Calculated properties

- Li3GaBi2 [Ibam], (121) surface: r2SCAN+rVV10 ionization potential (IP) 3.79 eV
- MgTe [R-3m]: r2SCAN+rVV10 magnetic moment 0.00 μB/atom
- Be5CaP4 [P2/m]: diffusion Monte Carlo on cohesion (with LDA's fixed nodes) diffusion Monte Carlo cohesive energy 3.72 eV/atom
- AlCo9 [P4/m]: r2SCAN modulus of rigidity 101 GPa, E-modulus 258 GPa
- CoPd2Ti [P4/mmm], (2 2 1) face: PBEsol WF 4.55 eV
- RhSiSe3Cl [R-3]: r2SCAN+rVV10 volumetric mass density 4.58 g/cc, energy above the convex hull of competing phases 72 meV/atom, E_coh per atom 4.01 eV/atom
- O6ReSr2Ti [P4/mcc]: r2SCAN theoretical minimum vertical gap between the valence and conduction bands 1.26 eV
- Zr2Nb2C3 [C2/m], (101) surface: r2SCAN surface energy per unit area 2.14 J/m2
- Ba2NiO5Pd [P1]: r2SCAN+U volumetric mass density 6.00 g/cc, energy above the convex hull of competing phases 70 meV/atom
- AcIrP [P2_13]: r2SCAN theoretical E_gap 0.00 eV
- AlHfO6V [Pna2_1], non-spin-polarized: r2SCAN volumetric mass density 6.62 g/cc, E_coh per atom 6.65 eV/atom
- Mn7Se8 [C2/m]: PBEsol formation enthalpy -0.36 eV/atom
- ordered In0.5Ga1.5O3 [R3]: r2SCAN theoretical E_gap 2.91 eV [experiment: In0.5Ga1.5O3 (alloy): band gap = 4.55 eV (PLD film)]
- Pb2ZrO5 [P21/c]: r2SCAN+rVV10 formation enthalpy -2.09 eV/atom
- YCoB2O6 [R3]: r2SCAN+U formation enthalpy -2.47 eV/atom
- CrLaMoN4 [Pnma]: r2SCAN magnetic moment 0.00 μB/atom